Calculated properties

O_i point defect near the interface of a-HfO₂ on a-SiO₂ (z = 0.3 Å into a-HfO₂ (z = 0 at interface 2), nearest bonded atoms 2 O at q = +2, 1 Hf and 1 Si at q = -2) was studied in r²SCAN (remark: one site in one model; shallow levels aren't counted; includes a wider rearrangement of the stack; probably a metastable form; its depth differs with its charge), where its most stable defect charge state with the Fermi energy at the amorphous HfO₂ valence-band edge equals 1 e and its stable charge q with the Fermi energy at the amorphous HfO₂ conduction-band edge equals -2 e. Within r²SCAN, an O atom (bonded to 1 In, 1 Ga and 1 Zn; 3.38 Å from the defect) at interstitial H (charge -1; as H on metal; nearest metals In at 1.9 Å, In at 2.1 Å, Ga at 3.1 Å, Zn at 3.3 Å and Zn at 3.5 Å) in amorphous InGaZnO4 of low density (5.24 g/cm³) (remark: such values missed their lab check; a learned potential made the glass; usually not the lowest form at this charge) is found to have a ¹⁷O quadrupolar coupling constant C_Q of 5.37 MHz and an asymmetry parameter η of the electric field gradient tensor of 0.12. H₃PO₄-mediated Si–N bond scission by water at the Si(OH)₂-NH unit of the Si(OH)₂NH(SiH₂NH)₂ ring (silicon nitride cluster model, aqueous phase) (associative attack at 1 molar etchant, with 3 more water molecules included explicitly) was studied in ωB97M-V/C-PCM//B3LYP-D4 (remark: this method missed its lab check; ωB97M-V's Si-N barriers are far below those from measured etch rates), where its free energy of activation ΔG_act (25 °C, max. rise from reactants or any prior minimum) equals 49.5 kJ/mol and its log10 of the per-bond transition state theory rate in s⁻¹ at 25 °C in 1 M etchant equals 4.1. Within HSE06 on r2SCAN geometries, an O atom (bonded to 1 In and 2 Ga at 1.86 to 2.12 Å) in amorphous In-Ga-Zn oxide (In:Ga:Zn = 2:2:1) (defect-free, quenched sample 8) (remark: such values missed their lab check; a learned potential made the glass) is found to have a ¹⁷O quadrupolar coupling constant C_Q of 4.69 MHz. Within a collision-limit estimate on CCSD(T)//PBE0-D3(BJ), the gas-phase reaction W(CO)5(PF3) → W(CO)5 + PF3 (remark: not checked against measurements) is found to have an upper bound on log10(k∞/s⁻¹) at 200 °C of -2.3, an upper bound on log10(k∞/s⁻¹) at 300 °C of 1.3 and an upper bound on log10(k∞/s⁻¹) at 400 °C of 3.7. the splitting of adsorbed cyclo[CH(SiI)CHCHCHCH] into surface-bound Cp and SiI fragments on the RhSi(011) slab terminated by silicon (MnP-type phase, cell edges b < a < c) was studied in harmonic transition-state theory on RPBE//rev-vdW-DF2 (remark: further bonds break past the saddle), where its log10 k_fwd (s⁻¹) at 200 °C equals 9.4, its log10 k_fwd (s⁻¹) at 300 °C equals 10.1, its log10 k_fwd (s⁻¹) at 400 °C equals 10.6 and its log10 k_b (s⁻¹ per site, unit coverages) at 300 °C equals 8.7. Within r2SCAN+rVV10, gadolinium- and cerium-doped Pca2_1 Hf₀.₅Zr₀.₅O₂ with the two dopants on 6.25% and 3.12% of the cation sites respectively and 1.56% of the O sites vacant for charge compensation (zero stress, one Zr₁₅Hf₁₄Gd₂CeO₆₃ special quasirandom structure (SQS)) is found to have a crystal volume per cation-sublattice site of 34.18 Å³ and an average polar anion displacement relative to the fluorite structure of 0.263 Å. An inhibitor layer of trimethylamine (bound by NMe3 → C3H8N* + ½ H2) on clean Ru(0001) surface (A = 1.57 nm² per cell) was studied in r2SCAN+rVV10 (remark: this method missed its lab check on layers' densities and losses), where its differential adsorption reaction energy per molecule, 0 → 0.6 molecules/nm² (negative = exothermic) equals -1.31 eV, its differential adsorption reaction energy per molecule, 0.6 → 1.3 molecules/nm² (negative = exothermic) equals -1.17 eV, its differential adsorption reaction energy per molecule, 1.3 → 1.9 molecules/nm² (negative = exothermic) equals -1.05 eV, its differential adsorption reaction energy per molecule, 1.9 → 2.5 molecules/nm² (negative = exothermic) equals -0.86 eV, its differential adsorption reaction energy per molecule, 2.5 → 3.2 molecules/nm² (negative = exothermic) equals -0.38 eV and its differential adsorption reaction energy per molecule, 3.2 → 3.8 molecules/nm² (negative = exothermic) equals 0.47 eV. the gas-phase reaction e + PH(NH₂) → P(NH₂) + H⁺ + 2e was studied in ωB97M-V//ωB97X-D3(BJ) (remark: not checked against measurements; a structure keeps a stray imaginary mode; a ground state's spin is unsure), where its 0 K thermochemical limit for the reaction equals 16.73 eV. oxygen-vacancy–fluorine complex near the interface of an amorphous HfO₂ film on amorphous InGaZn₄O₇ (6.7 Å into the a-InGaZn₄O₇ from interface 1) was studied in HISS (remark: one site in one model; a lower structure may be missing; not checked against measurements), where its DFT reaction energy of passivation against F₂ molecules, E_F at mid-gap in amorphous InGaZn₄O₇ (negative values exothermic) equals -2.53 eV and its passivation reaction energy with HF as source and 1/2 H₂ as by-product, E_F at mid-gap of amorphous InGaZn₄O₇ (negative if exothermic) equals 0.51 eV. Within r²SCAN, the lithium niobium oxide LiNbO₃ (R3c, #161) (LiNbO₃-type, uniaxial compression along [0001], other stress components relaxed) (remark: past the first instability in r2SCAN) is found to have a relative volume change at 27% compressive strain of -19.0 %, a relative volume change at 28% compressive strain of -20.3 %, a relative volume change at 28.5% compressive strain of -20.9 %, a relative volume change at 29% compressive strain of -21.5 %, a relative volume change at 29.5% compressive strain of -22.1 % and a relative volume change at 30% compressive strain of -22.6 %. Ta in an interstitial position (Taᵢ) in As₂Se₃ (C2/m, #12) was studied in r2SCAN+rVV10 (remark: the guest may have taken a host atom's site), where its closest tantalum–selenium distance, charge state +3 equals 2.52 Å. Within B3LYP-D4/C-PCM, the first transition state in the aqueous cleavage of the Ge-N bond of Ge(OH)3-NHGe(OH)3 (a cluster model of the oxidised surface of a nitride of Ge) by water (3 further explicit waters, in pure water, associative path; at this point: Ge-O forms) is found to have a Ge–N distance to the leaving group of 1.942 Å, an imaginary frequency magnitude of 62 cm^-1, an incipient Ge–O bond length of 2.835 Å and a forming bond–leaving group bond angle of 163 deg. Within r²SCAN, nitrogen substituting for oxygen in amorphous indium gallium zinc oxide (In:Ga:Zn = 10:1:1) (3-fold O site, pre-defect distances 1.84/1.86 Å to Ga and 1.94 Å to Zn) (remark: a learned potential made the glass; not checked against measurements, and a related check on crystals missed; one site in one model; includes a lasting rearrangement of the glass) is found to have a (-1/+1) transition level above the valence band of 1.26 eV. the gas-phase dissociative electron attachment e⁻ + As(iPr)Cl2 → As(iPr)Cl + Cl⁻ was studied in B2GP-PLYP-D3(BJ)//ωB97X-D3(BJ) (remark: not checked against measurements), where its 0 K thermochemical limit for the reaction equals -0.22 eV. Within ωB97M-V/SMD//B3LYP-D4, TS3 for Zr–O bond cleavage in Zr(OH)₂F-OZr(OH)₃ (ZrO₂ cluster model) by aqueous HF₂⁻ (3 further explicit waters, etchant at 1 mol/L, a path on which the metal first binds the new group; at this point: Zr-O breaks) is found to have a Wiberg index of the scissile Zr–O bond to the leaving group of 0.05, a charge of the central Zr in Knizia's intrinsic atomic orbital scheme of 1.87 e and an IAO-derived partial atomic charge on the O being displaced of -0.85 e.